Calculated properties

* Li3CuNi2O6 in C2/m: HSE06 theoretical E_gap 2.08 eV
* hexagonal Gd(SH)₃ in #176: HSE06 theoretical E_gap 3.00 eV
* NiTiWO6 in P-31c: r²SCAN+U theoretical E_gap 3.04 eV
* trigonal Ni₂CoS₃ in #156: r2SCAN theoretical E_gap 0.00 eV
* Ce2Hf2O7 in Fd-3m: HSE06 theoretical E_gap 3.80 eV
* rhombohedral Zr₂Zn₇ in #166: r2SCAN theoretical E_gap 0.00 eV
* monoclinic La₄PdO₇ in #12: GW (G0W0 from r²SCAN) theoretical E_gap 2.11 eV
* orthorhombic Cr₂RhIr₅ in #38: r2SCAN theoretical E_gap 0.00 eV
* monoclinic C₁₂H₁₅NO in #4: r²SCAN+rVV10 theoretical E_gap 3.95 eV
* monoclinic BaNd₂Mo₄O₁₆ in #15: HSE06 (remark: 4f levels left out) theoretical E_gap 4.85 eV
* tetragonal Rb₂TaOCl₅ in #107: HSE06 theoretical E_gap 3.91 eV
* Lu2PoO2 in I4/mmm: HSE06 theoretical E_gap 0.80 eV
* monoclinic La₆GeP₂Se₃ in #12: r²SCAN+rVV10 theoretical E_gap 0.00 eV
* orthorhombic Fr₂AgCoF₆ in #71: r²SCAN+U theoretical E_gap 1.33 eV
* orthorhombic Sr₂CaP₂ in #72: HSE06 theoretical E_gap 1.96 eV
* tetragonal Ca₂Ni₃CuGa₄ in #115: r2SCAN theoretical E_gap 0.00 eV